Calculated properties

DFT-PBEsol predicts that Be3ZnO4 (I-42m) ((001)-plane biaxial strain: +1.5%) has a lowest optical-branch frequency at the BZ center (negative for an imaginary mode) of 246.2 cm^-1, an average electronic part of the relative permittivity of 3.492, a directionally averaged long-wavelength refractive index of 1.869 and a linear birefringence (e-ray index minus o-ray index) of -0.008. GFN1-xTB (tight binding) predicts that Pb4SeSTe2 (P4/mmm) has a lowest optical-branch frequency at the BZ center (negative for an imaginary mode) of -143.1 cm^-1. PET-MAD-S 1.6 (machine-learned potential) gives Ta2NbWSe8 (P2/m) a lowest optical-branch frequency at the BZ center (negative for an imaginary mode) of 48.49 cm^-1. DFT-PBEsol gives t-HfO2 (uniaxial ε_[001] = +3%, ε⊥ = 0) a lowest optical-branch frequency at the BZ center (negative for an imaginary mode) of 54.38 cm^-1 and an average electronic part of the relative permittivity of 5.072. When unstrained HfO2 (phase not stated) is measured, the electronic permittivity is 4 (from refractive index squared). GFN1-xTB (tight binding) predicts that PtS2 (P-3m1) ((0001)-plane biaxial strain: +1.6%) has a lowest optical-branch frequency at the BZ center (negative for an imaginary mode) of -137.0 cm^-1. CHGNet 0.3.0 (machine-learned potential) gives HgAg3 (Pm-3m) a lowest optical-branch frequency at the BZ center (negative for an imaginary mode) of 37.48 cm^-1. DFT-PBEsol predicts that Ge3Si3N8 (R3) has a lowest optical-branch frequency at the BZ center (negative for an imaginary mode) of 171.5 cm^-1, an average electronic part of the relative permittivity of 5.175, a directionally averaged long-wavelength refractive index of 2.275 and a linear birefringence (e-ray index minus o-ray index) of 0.011. PBE+D3(BJ) gives gamma-InSe (R3m) (ε_[0001] = +1%, uniaxial) a lowest optical-branch frequency at the BZ center (negative for an imaginary mode) of 38.14 cm^-1.